We ran PBEsol on HSE06 geometries on a Mn-for-Ga substitution complexed with a Si-for-Ga substitution in wurtzite gallium mononitride (charge +1, spin 2, about Cs symmetry, nucleus: Ga with 4 N at 1.94 to 1.95 Å, 3.2 Å from the atom with the most spin, mean of 2 alike) (remark: the sign means little, as η is near 1) and found that its nuclear quadrupole coupling constant (NQCC) of gallium-69 is 4.20 MHz.